Calculated properties

An O atom (neighbours Ga at 1.83 Å (which has 3 O), Ga at 1.86 Å (4 O), Zn at 1.94 Å (4 O); 3.04 Å from the defect) at an O vacancy (charge +1; the missing O was bonded to 3 Ga; nearest metals Ga at 1.9 Å, Ga at 1.9 Å, Ga at 2.1 Å, Ga at 3.5 Å and Ga at 3.6 Å) in amorphous 1:3:2 indium-gallium-zinc oxide was studied in LAK on r2SCAN geometries (remark: a learned potential made the glass; this form is never the stable one in HSE06), where its local s spin magnetization inside the PAW sphere equals 0.007 electrons and its p contribution to the atom's net spin in its projector augmented-wave (PAW) sphere equals 0.054 electrons.
Within r2SCAN, an O atom (neighbours Ga at 1.85 Å (which has 3 O), Ga at 1.90 Å (5 O), Zn at 1.98 Å (5 O); 3.13 Å from the defect) at an O vacancy (charge +1; the missing O was bonded to 1 In, 1 Ga and 2 Zn; nearest metals Ga at 1.8 Å, Zn at 2.1 Å, Zn at 2.5 Å, In at 2.6 Å and Ga at 3.5 Å) in amorphous phase of InGaZnO4 (3 K/ps quench) (remark: a learned potential made the glass; it may ionize in a larger cell; this form is never the stable one in HSE06) is found to have a local s spin magnetization inside the PAW sphere of 0.006 electrons and a p contribution to the atom's net spin in its projector augmented-wave (PAW) sphere of 0.049 electrons.
Within HSE06 on r2SCAN geometries, an O atom (neighbours Ga at 1.85 Å (which has 5 O), In at 2.09 Å (5 O), In at 2.18 Å (6 O); 3.73 Å from the defect) at an O vacancy (charge +1; the missing O was bonded to 3 In; nearest metals In at 2.0 Å, In at 2.1 Å, In at 2.5 Å, Ga at 3.4 Å and In at 3.4 Å) in amorphous In-Ga-O with In:Ga = 1:1 (remark: a learned potential made the glass; this form is never the stable one in HSE06) is found to have a local s spin magnetization inside the PAW sphere of 0.004 electrons and a p contribution to the atom's net spin in its projector augmented-wave (PAW) sphere of 0.042 electrons.
Within r2SCAN, a Zn atom (neighbours O at 1.88, 1.96, 2.03 and 2.06 Å; nearest metal Zn at 2.80 Å; 2.29 Å from the defect) at an O vacancy (charge +1; the missing O was bonded to 1 Ga and 3 Zn; nearest metals Zn at 1.8 Å, Zn at 2.1 Å, Zn at 2.3 Å, Ga at 2.7 Å and Zn at 2.9 Å) in amorphous In-Ga-Zn oxide (In:Ga:Zn = 1:3:6) (remark: a learned potential made the glass; this form is never the stable one in HSE06) is found to have a local s spin magnetization inside the PAW sphere of -0.001 electrons, a p contribution to the atom's net spin in its projector augmented-wave (PAW) sphere of -0.001 electrons and a d-orbital spin population in the atom's PAW sphere of 0.004 electrons.
An In atom (neighbours O at 2.04, 2.12, 2.18, 2.27 and 2.27 Å; nearest metal Ga at 3.03 Å; 2.42 Å from the defect) at an O vacancy (charge +1; the missing O was bonded to 2 In and 1 Ga; nearest metals Ga at 1.8 Å, In at 2.1 Å, In at 2.4 Å, In at 2.8 Å and Ga at 3.4 Å) in amorphous 2:1:1 indium-gallium-zinc oxide was studied in LAK on r2SCAN geometries (remark: a learned potential made the glass; this form is never the stable one in HSE06), where its local s spin magnetization inside the PAW sphere equals 0.002 electrons, its p contribution to the atom's net spin in its projector augmented-wave (PAW) sphere equals 0.001 electrons and its d-orbital spin population in the atom's PAW sphere equals 0.001 electrons.
Within r2SCAN, an O atom (neighbours Ga at 1.88 Å (which has 4 O), Ga at 1.91 Å (4 O), In at 2.13 Å (4 O); 3.24 Å from the defect) at an O vacancy (charge +1; the missing O was bonded to 3 In and 1 Ga; nearest metals In at 1.6 Å, Ga at 2.0 Å, In at 2.5 Å, In at 2.7 Å and Zn at 3.3 Å) in amorphous 3:2:1 indium-gallium-zinc oxide (remark: a learned potential made the glass; it may ionize in a larger cell; this form is never the stable one in HSE06) is found to have a local s spin magnetization inside the PAW sphere of 0.005 electrons and a p contribution to the atom's net spin in its projector augmented-wave (PAW) sphere of 0.015 electrons.
Within HSE06 on r2SCAN geometries, an O atom (neighbours Ga at 2.02 Å (which has 5 O), In at 2.05 Å (4 O), In at 2.10 Å (5 O); 2.67 Å from the defect) at an O vacancy (charge +1; the missing O was bonded to 4 In; nearest metals In at 1.9 Å, In at 2.1 Å, In at 2.3 Å, In at 2.5 Å and Ga at 3.4 Å) in amorphous In-Ga oxide (In:Ga = 2:1) (remark: a learned potential made the glass; it may ionize in a larger cell; this form is never the stable one in HSE06) is found to have a local s spin magnetization inside the PAW sphere of 0.007 electrons and a p contribution to the atom's net spin in its projector augmented-wave (PAW) sphere of 0.070 electrons.
Within LAK on r2SCAN geometries, a Ga atom (neighbours O at 1.88, 1.90 and 1.92 Å; H at 1.71 Å; nearest metal Ga at 3.10 Å; 1.71 Å from the defect) at an O vacancy holding one H (charge 0; as H on metal; the missing O was bonded to 3 Ga; nearest metals Ga at 1.8 Å, Ga at 1.8 Å, Ga at 1.9 Å, Ga at 3.1 Å and Ga at 3.7 Å) in amorphous Ga2O3 (remark: a learned potential made the glass; this form is never the stable one in HSE06) is found to have a local s spin magnetization inside the PAW sphere of 0.011 electrons, a p contribution to the atom's net spin in its projector augmented-wave (PAW) sphere of 0.019 electrons and a d-orbital spin population in the atom's PAW sphere of 0.010 electrons.
Within r2SCAN, an O atom (neighbours In at 2.01 Å (which has 5 O), In at 2.05 Å (5 O), In at 2.25 Å (5 O); 2.59 Å from the defect) at an O vacancy (charge +1; the missing O was bonded to 3 In and 1 Ga; nearest metals Ga at 1.9 Å, In at 2.3 Å, In at 2.6 Å, In at 2.6 Å and Ga at 3.2 Å) in amorphous 1:4:1 indium-gallium-zinc oxide (remark: a learned potential made the glass; this form is never the stable one in HSE06) is found to have a local s spin magnetization inside the PAW sphere of 0.005 electrons and a p contribution to the atom's net spin in its projector augmented-wave (PAW) sphere of 0.055 electrons.
Within HSE06 on r2SCAN geometries, an O atom (neighbours Ga at 1.95 Å (which has 5 O), Zn at 2.08 Å (4 O), In at 2.15 Å (4 O), In at 2.46 Å (6 O); 2.68 Å from the defect) at an O vacancy (charge +1; the missing O was bonded to 1 In, 1 Ga and 1 Zn; nearest metals Ga at 1.7 Å, Zn at 2.0 Å, In at 2.1 Å, In at 3.3 Å and Zn at 3.4 Å) in amorphous In-Ga-Zn oxide (In:Ga:Zn = 2:1:2) (remark: a learned potential made the glass; the structure isn't a minimum in HSE06; this form is never the stable one in HSE06) is found to have a local s spin magnetization inside the PAW sphere of 0.007 electrons and a p contribution to the atom's net spin in its projector augmented-wave (PAW) sphere of 0.080 electrons.
Within LAK on r2SCAN geometries, a Zn atom (neighbours O at 1.89, 1.95 and 1.97 Å; nearest metal Ga at 2.85 Å; 1.75 Å from the defect) at an O vacancy (charge +1; the missing O was bonded to 2 Ga and 1 Zn; nearest metals Zn at 1.8 Å, Ga at 1.8 Å, Ga at 2.9 Å, Ga at 3.2 Å and Ga at 3.2 Å) in amorphous 1:2:1 indium-gallium-zinc oxide (remark: a learned potential made the glass; this form is never the stable one in HSE06) is found to have a local s spin magnetization inside the PAW sphere of 0.018 electrons, a p contribution to the atom's net spin in its projector augmented-wave (PAW) sphere of 0.035 electrons and a d-orbital spin population in the atom's PAW sphere of 0.019 electrons.
Within r2SCAN, an O atom (neighbours Zn at 1.92 Å (which has 3 O), Zn at 1.99 Å (4 O), Zn at 2.02 Å (4 O), In at 2.20 Å (6 O); 2.75 Å from the defect) at an O vacancy (charge +1; the missing O was bonded to 1 In and 3 Zn; nearest metals Zn at 1.6 Å, In at 2.1 Å, Zn at 2.1 Å, Zn at 2.5 Å and Zn at 3.1 Å) in amorphous In-Zn oxide (In:Zn = 1:3) (remark: a learned potential made the glass; it may ionize in a larger cell; this form is never the stable one in HSE06) is found to have a local s spin magnetization inside the PAW sphere of 0.004 electrons and a p contribution to the atom's net spin in its projector augmented-wave (PAW) sphere of 0.036 electrons.
Within r2SCAN, a Zn atom (neighbours O at 1.94, 1.94, 2.02 and 2.13 Å; H at 1.73 Å; nearest metal Zn at 2.66 Å; 1.73 Å from the defect) at interstitial H (charge 0; as H on metal; nearest metals Zn at 1.7 Å, In at 2.7 Å, In at 2.7 Å, In at 2.8 Å and In at 3.0 Å) in amorphous 4:1:1 indium-gallium-zinc oxide (remark: a learned potential made the glass; this form is never the stable one in HSE06) is found to have a local s spin magnetization inside the PAW sphere of -0.017 electrons, a p contribution to the atom's net spin in its projector augmented-wave (PAW) sphere of -0.001 electrons and a d-orbital spin population in the atom's PAW sphere of 0.078 electrons.
Within LAK on r2SCAN geometries, a Ga atom (neighbours O at 1.81, 1.82 and 1.84 Å; nearest metal Ga at 2.74 Å; 2.36 Å from the defect) with the most spin in its sphere at an O vacancy (charge +1; the missing O was bonded to 3 Ga; nearest metals Ga at 1.8 Å, Ga at 2.2 Å, Ga at 2.4 Å, Ga at 3.4 Å and Ga at 3.5 Å) in amorphous In-Ga-O with In:Ga = 1:5 (remark: a learned potential made the glass; this form is never the stable one in HSE06) is found to have a local s spin magnetization inside the PAW sphere of 0.060 electrons, a p contribution to the atom's net spin in its projector augmented-wave (PAW) sphere of 0.100 electrons and a d-orbital spin population in the atom's PAW sphere of 0.012 electrons.
A Ga atom (neighbours O at 1.85, 1.85 and 1.85 Å; nearest metal Ga at 2.80 Å; 1.7 Å from the defect) with the most spin in its sphere at an O vacancy (charge +1; the missing O was bonded to 2 Ga and 2 Zn; nearest metals Ga at 1.7 Å, Zn at 2.0 Å, Ga at 2.5 Å, Zn at 2.7 Å and Zn at 2.9 Å) in amorphous Ga-Zn oxide (Ga:Zn = 1:1) was studied in HSE06 on r2SCAN geometries (remark: a learned potential made the glass; this form is never the stable one in HSE06), where its local s spin magnetization inside the PAW sphere equals 0.100 electrons, its p contribution to the atom's net spin in its projector augmented-wave (PAW) sphere equals 0.109 electrons and its d-orbital spin population in the atom's PAW sphere equals 0.008 electrons.
A Ga atom (neighbours O at 1.79, 1.83 and 1.88 Å; nearest metal Ga at 2.85 Å; 1.74 Å from the defect) at an O vacancy (charge +1; the missing O was bonded to 2 Ga; nearest metals Ga at 1.7 Å, Ga at 1.9 Å, Ga at 2.6 Å, In at 3.3 Å and In at 3.6 Å) in amorphous In-Ga-O with In:Ga = 1:2 was studied in LAK on r2SCAN geometries (remark: a learned potential made the glass; this form is never the stable one in HSE06), where its local s spin magnetization inside the PAW sphere equals 0.036 electrons, its p contribution to the atom's net spin in its projector augmented-wave (PAW) sphere equals 0.070 electrons and its d-orbital spin population in the atom's PAW sphere equals 0.016 electrons.